First-principles data

formula	case	method	remark	result
tetragonal (P42/nmc) HfO2 with Mo on 6.25% of the cation sites and compensating vacancies on 3.12% of the cation sites	stress-free, one quasi-random Hf29Mo2O64 cell	r2SCAN+rVV10	the tetragonal cell is distorted, and is tetragonal only on average	mean Born effective charge of Mo 6.11 e; mean Born effective charge of Hf 5.28 e; mean Born effective charge of O -2.58 e
tetragonal P42/nmc phase of HfO₂ with Mo substituting on 12.5% of the cation sublattice, charge-balanced by vacancies on 6.25% of the cation sites	stress-free, one quasi-random Hf26Mo4O64 cell	r2SCAN+rVV10	the tetragonal cell is distorted, and is tetragonal only on average	mean Born effective charge of Mo 6.41 e; mean Born effective charge of Hf 5.34 e; mean Born effective charge of O -2.57 e
Mo-doped polar orthorhombic (Pca2_1) ZrO₂ with Mo on 12.5% of the cation sites and compensating vacancies on 6.25% of the cation sites	stress-free, one quasi-random Zr26Mo4O64 cell	r2SCAN+rVV10	-	mean Born effective charge of Mo 6.06 e; mean Born effective charge of Zr 5.46 e; mean Born effective charge of O -2.60 e
tetragonal (P42/nmc) Hf0.5Zr0.5O2 with Mo on 12.5% of the cation sites and compensating vacancies on 6.25% of the cation sites	stress-free, one quasi-random Zr14Hf12Mo4O64 cell	r2SCAN+rVV10	the tetragonal cell is distorted, and is tetragonal only on average	mean Born effective charge of Mo 6.39 e; mean Born effective charge of Hf 5.40 e; mean Born effective charge of Zr 5.41 e; mean Born effective charge of O -2.60 e